First-principles data

Mg2Sc3Ag (P4/mmm); LDA; density of states within about 0.4 eV of the Fermi level: 1.133 states/eV per atom
Fe-Pt-Pd-Ni compound Fe3Pt4PdNi4 (Pm), neutral Fe vacancy defect (VFe) (next to 5 Ni and 7 Pt), 24-atom cell, from the pure elements; r2SCAN (remark: doubtful: it includes the strain energy of another functional's geometry); formation energy: 1.3 eV
LaO2 (C2/m), (010) surface, 6.1 Å film; HSE06; calculated band gap: 3.5 eV
Ti2Ni2AlBi (I-42d); PBEsol; bulk modulus: 129 GPa
Ta-Al compound Ta3Al (Cmcm), (001) slab, 9.3 Å film; r2SCAN+SOC; surface energy: 2.5 J/m2
Be4Cd2Se5S (P1); MS0; hole mass (harmonic mean over directions): 0.466 m_e
Zn6Cd2S5Te3 (P3m1), Cu-on-Zn substitution (CuZn) (site 5 of 6), 1 in 18; BEEF-vdW (remark: doubtful); net spin moment of the cell: 0.223 μB; largest spin moment on one atom: 0.037 μB
Mo-Pt-Al compound Mo6PtAl (P-4m2), neutral interstitial O atom (O(i)), 32-atom cell, from the pure elements; optB88-vdW (remark: doubtful: it includes the strain energy of another functional's geometry); formation energy: -0.1 eV